Simulation summary

AlGa₂As₂Sb(11-20) (P3m1), 10.3 Å thick layer / TPSS / calculated smallest direct gap: 1.017 eV
Ni₂CoMn (F-43m) / PBEsol / spin polarisation near the Fermi level: -51.28 % / largest spin moment on one atom: 2.898 μB
AgIn, (100) film, about 7 Å thick (on the ordered crystal's own axes) / LDA / density of states within about 0.2 eV of the Fermi level: 0.433 states/eV per atom
Cd4HgS5 (R3m), (11-20) surface, 4.1 Å film / PBEsol+D3(BJ) / ionization energy: 5.79 eV
Hf2N2S (P63/mmc) / PBEsol / elastic Debye temperature: 393.2 K
GaAl₃As₄ (P-43m) / revPBE / volume: 24.1 Å³/atom
A-La₂O₃(11-20), 5.9 Å thick layer / HSE06@PBE / electron affinity: 1.05 eV; vs measured: La2O3 (P-3m1): electron affinity = 1.9 eV
PbSnSi₁₀Ge₁₂ (P1), neutral point defect V_{Si} (site 6 of 10), 24-atom simulation cell / r²SCAN / mean outward shift of the defect site's first shell of neighbours: -0.277 Å / largest shift of a host atom: 0.533 Å